compound & symmetry & case & measured & functional & result \\
\hline
Ca4MnS5 & P4/nmm & - & - & DFT-r2SCAN & calculated density 2.71 g/cm3; cohesive energy per atom 4.77 eV/atom \\
orthorhombic CoCa$_{2}$O$_{2}$Br$_{2}$ & #64 & - & - & r2SCAN+U+rVV10 & calculated density 4.30 g/cm3; energy above the convex hull of competing phases 8 meV per atom \\
orthorhombic VLi$_{9}$As$_{4}$ & #35 & - & - & DFT-PBE & calculated density 3.04 g/cm3; energy above the convex hull of competing phases 79 meV per atom; cohesive energy per atom 2.88 eV/atom; D(E$_{F}$) 0.26 per eV per atom \\
orthorhombic BeSiO$_{3}$ & #64 & - & - & DFT-r2SCAN & calculated density 2.70 g/cm3; energy above the convex hull of competing phases 26 meV per atom; cohesive energy per atom 6.39 eV/atom \\
tetragonal Zn$_{8}$Pt$_{5}$Ir$_{5}$Mg$_{2}$ & #123 & - & - & DFT-r2SCAN & calculated density 14.87 g/cm3; cohesive energy per atom 4.43 eV/atom; D(E$_{F}$) 0.28 per eV per atom \\
LiFeF6 & R-3 & - & - & DFT-PBE & calculated density 2.86 g/cm3; energy above the convex hull of competing phases -133 meV per atom; cohesive energy per atom 3.81 eV/atom \\
orthorhombic AlYB$_{4}$ & #55 & - & - & DFT-r2SCAN & calculated density 4.32 g/cm3; energy above the convex hull of competing phases 13 meV per atom; cohesive energy per atom 5.95 eV/atom; D(E$_{F}$) 0.12 per eV per atom \\
cubic TiAcO$_{3}$ & #221 & - & - & DFT-r2SCAN & calculated density 8.40 g/cm3; energy above the convex hull of competing phases -23 meV per atom; cohesive energy per atom 6.85 eV/atom; D(E$_{F}$) 0.35 per eV per atom \\
(H3PO)(PI3) & P1 & - & - & vdW-DF2 & calculated density 3.24 g/cm3 \\
monoclinic FeCa$_{2}$SbO$_{6}$ & #14 & - & - & r2SCAN+U & calculated density 5.03 g/cm3; energy above the convex hull of competing phases -20 meV per atom \\
trigonal Ba$_{3}$N$_{2}$ & #164 & - & Ba3N2 (phase not stated): density 4.78 g/cm³ (298 K) & DFT-r2SCAN & calculated density 4.75 g/cm3; cohesive energy per atom 3.68 eV/atom; D(E$_{F}$) 0.519 per eV per atom \\
PdSiBr7 & P-1 & no spin & - & r2SCAN+rVV10 & calculated density 4.16 g/cm3; cohesive energy per atom 2.79 eV/atom; D(E$_{F}$) 0.717 per eV per atom \\
triclinic AlO(OH)·H$_{2}$O & #1 & - & Al(OH)3 (P21/c): cohesive energy 716.42 kcal/mol (enthalpy of atomisation at 298.15 K); Al(OH)3 (gibbsite, P21/c): density 2.43 g/cm³ & r2SCAN+rVV10 & calculated density 2.62 g/cm3; energy above the convex hull of competing phases 65 meV per atom; cohesive energy per atom 4.62 eV/atom \\
triclinic N$_{2}$S$_{6}$Cl$_{4}$O$_{3}$ & #1 & - & - & r2SCAN+D3 & calculated density 2.19 g/cm3 \\
orthorhombic Ca$_{2}$SrAsN & #62 & - & - & DFT-r2SCAN & calculated density 3.70 g/cm3; energy above the convex hull of competing phases 17 meV per atom; cohesive energy per atom 3.94 eV/atom \\
trigonal Zn$_{2}$MgAs$_{2}$ & #164 & - & - & DFT-r2SCAN & calculated density 5.33 g/cm3; energy above the convex hull of competing phases -21 meV per atom; cohesive energy per atom 2.51 eV/atom \\
orthorhombic Ir$_{2}$S$_{3}$ & #60 & - & density 10.2 g/cm³, cohesive energy 5.06 eV per atom & r2SCAN+rVV10 & calculated density 10.19 g/cm3; cohesive energy per atom 5.40 eV/atom \\
trigonal Ta$_{3}$SI$_{6}$Br & #156 & - & - & r2SCAN+rVV10 & calculated density 7.13 g/cm3; cohesive energy per atom 4.18 eV/atom \\
Mg(ClO4)2 & P21/c & - & density 2.6 g/cm³ (anhydrous) & DFT-r2SCAN & calculated density 2.50 g/cm3; energy above the convex hull of competing phases 84 meV per atom; cohesive energy per atom 2.98 eV/atom \\
Cs2PdBi2 & Cmcm & - & - & DFT-PBE & calculated density 6.07 g/cm3; energy above the convex hull of competing phases -51 meV per atom; cohesive energy per atom 2.45 eV/atom \\
cubic NbRb$_{3}$Se$_{4}$ & #217 & - & - & DFT-PBE & calculated density 3.66 g/cm3; cohesive energy per atom 3.58 eV/atom \\
orthorhombic BaTlCsTe$_{3}$ & #63 & - & - & DFT-r2SCAN & calculated density 5.15 g/cm3; energy above the convex hull of competing phases 35 meV per atom; cohesive energy per atom 3.08 eV/atom \\
tetragonal Sn$_{4}$BaK$_{2}$ & #109 & - & - & DFT-PBE & calculated density 3.84 g/cm3; energy above the convex hull of competing phases 118 meV per atom; cohesive energy per atom 2.64 eV/atom; D(E$_{F}$) 0.13 per eV per atom \\
Cs2C3O7 & P21 & - & - & DFT-r2SCAN & calculated density 3.04 g/cm3; cohesive energy per atom 5.31 eV/atom \\
Na2CuHgF7 & Imma & - & - & DFT-r2SCAN & calculated density 5.06 g/cm3; energy above the convex hull of competing phases -7 meV per atom; cohesive energy per atom 3.33 eV/atom \\
B35 SnCo & - & - & - & DFT-r2SCAN & calculated density 8.85 g/cm3; D(E$_{F}$) 0.355 per eV per atom \\
CaLaNiO4 & I4mm & - & - & r2SCAN+rVV10 & calculated density 5.88 g/cm3; energy above the convex hull of competing phases 42 meV per atom; cohesive energy per atom 5.97 eV/atom; D(E$_{F}$) 0.12 per eV per atom \\
monoclinic Ni$_{2}$AgCl$_{7}$ & #13 & - & - & DFT-r2SCAN & calculated density 3.03 g/cm3; energy above the convex hull of competing phases 72 meV per atom; cohesive energy per atom 2.87 eV/atom \\
W3Mo2Se6Cl6 & P31m & - & - & r2SCAN+rVV10 & calculated density 6.33 g/cm3; cohesive energy per atom 4.48 eV/atom \\
tetragonal Pt$_{2}$YGe$_{2}$ & #129 & - & - & DFT-r2SCAN & calculated density 11.25 g/cm3; cohesive energy per atom 5.58 eV/atom; D(E$_{F}$) 0.50 per eV per atom \\
hexagonal GaHg$_{3}$AsSCl$_{4}$ & #186 & - & - & r2SCAN+rVV10 & calculated density 5.69 g/cm3; energy above the convex hull of competing phases -59 meV per atom; cohesive energy per atom 2.50 eV/atom \\
monoclinic Sn$_{2}$Ti$_{5}$S$_{12}$ & #12 & - & - & r2SCAN+rVV10 & calculated density 3.49 g/cm3; energy above the convex hull of competing phases 66 meV per atom; cohesive energy per atom 4.84 eV/atom; D(E$_{F}$) 0.16 per eV per atom \\